Simulation summary

With HSE06, we obtain for trigonal Co6USc3Ge2 (space group P3m1) a density of states within about 0.4 eV of the Fermi level of 0.525 states/eV per atom.
With GGA-PBEsol, we obtain for orthorhombic Ga2PbSe2Te2 (space group Cccm) a density of 6.322 g/cm³, a mean distance to the nearest neighbour of 2.604 Å, a lattice constant a of 6.504 Å, a lattice constant b of 10.94 Å, a lattice constant c of 11.22 Å and a mean distance from the Pb site to its 8 nearest neighbours of 3.280 Å.
With LDA, we obtain for triclinic C7H7BrN2S (space group P-1) (pressurized to 2 GPa) a hole mass (harmonic mean over directions) of 2.629 m_e.
With GGA-PBEsol, we obtain for rhombohedral KHCl2 (space group R-3m) (at the lattice parameters of KHBr2) a shear modulus (Hill average) of 2.83 GPa, a Young's modulus (Hill average) of 6.84 GPa, an elastic constant C11 of 6.80 GPa, an elastic constant C12 of 1.73 GPa and an elastic constant C13 of 1.35 GPa.
With LDA, we obtain for Cu4SnSb (space group P4mm) a formation energy of -0.01 eV/atom.
Calculations on rhombohedral Al2Bi2BaO7 (space group R32) (-2% strain applied along the [0001] axis) with HSE06 yield a theoretical smallest direct gap of 4.742 eV, an energy relative to the unstrained cell of 1.959 meV/atom and a uniaxial stress, positive in tension of -1.549 GPa.
With GGA-PBEsol, we obtain for monoclinic Ga6PAs5 (space group C2) (+1% strain applied along the [100] axis) a theoretical band gap of 0.58 eV.
Calculations on monoclinic Hg3ZnP8 (space group C2/m) with rVV10 yield a density of states within about 0.4 eV of the Fermi level of 0.179 states/eV per atom.
With GGA-PBEsol, we obtain for tetragonal CrAgNaO4 (space group I-4) a volume of 17.0 Å³/atom.
With r²SCAN, we obtain for CsCl-type CoSi (space group Pm-3m) (-0.8% strain applied along the [001] axis) (remark: doubtful: the average over energy may be far from the value at the Fermi level itself, and can even change the other way) a density of states within about 0.2 eV of the Fermi level of 0.525 states/eV per atom.
With GFN1-xTB (tight binding), we obtain for orthorhombic Sn3Ge4Si3 (space group Imm2) ((001) plane strained biaxially by +1.5%) an energy relative to the unstrained cell of 2.996 meV/atom and a mean in-plane stress, positive in tension of 1.198 GPa.
Calculations on tetragonal MnMgSi (space group P4/nmm) (+2.4% strain applied along the [001] axis) with r²SCAN yield a density of states within about 0.2 eV of the Fermi level of 0.513 states/eV per atom, a spin polarisation near the Fermi level of -24.92 % and a largest spin moment on one atom of 2.650 μB.
With HSE06, we obtain for NaBiCl6 (space group R-3m) a theoretical band gap of 1.75 eV.
With HSE06, we obtain for monoclinic Ni3Fe7 (space group C2/m) a density of states within about 0.2 eV of the Fermi level of 0.364 states/eV per atom, a spin polarisation near the Fermi level of -40.29 % and a largest spin moment on one atom of 3.177 μB.
With GGA-PBEsol, we obtain for tetragonal InCu3Au4 (space group I4/mmm) (+1.6% strain applied along the [100] axis) a volume of 15.4 Å³/atom.
With GGA-PBEsol, we obtain for monoclinic Pt2SnTiS8 (space group C2/m) (+0.8% strain applied along the [001] axis) (remark: doubtful) a hole mass (harmonic mean over directions) of 0.606 m_e.
With TM, we obtain for RuPtPdNi5 (space group P4/mmm) a volume of 12.0 Å³/atom.
Calculations on trigonal Sn3Hf2S6Se4 (space group P3m1) (pressurized to 2 GPa) with LDA yield a mean electron effective mass of 0.46 m_e.
Calculations on trigonal MoTa2Se4Te2 (space group P3m1) ((0001) plane strained biaxially by +3%) with r2SCAN+rVV10 yield a volume of 25.3 Å³/atom.
With r²SCAN, we obtain for orthorhombic SnPdAgAu (space group Ama2) a density of states within about 0.2 eV of the Fermi level of 0.371 states/eV per atom.
Calculations on rhombohedral AuIrBa2 (space group R3m) ((0001) plane strained biaxially by +1.2%) with r²SCAN yield a strain normal to the (0001) plane of -0.617 %.
Calculations on orthorhombic Zn3Pd5 (space group Cmmm) ((010) plane strained biaxially by -1.5%) with r²SCAN yield a theoretical band gap of 0.00 eV.
With MN12-SX, we obtain for rhombohedral ZnHg3Se2Te2 (space group R3m) (at the lattice parameters of Cd3ZnSe2Te2) a theoretical band gap of 0.00 eV.
With PET-OMat-S (machine-learned potential), we obtain for tetragonal AuMg2CrN (space group P4/mmm) (remark: not the ground state) a shear modulus (Hill average) of 52.90 GPa, a Young's modulus (Hill average) of 131.3 GPa, an elastic constant C11 of 136.0 GPa, an elastic constant C12 of 19.16 GPa, an elastic constant C13 of 71.96 GPa and an elastic constant C33 of 229.7 GPa.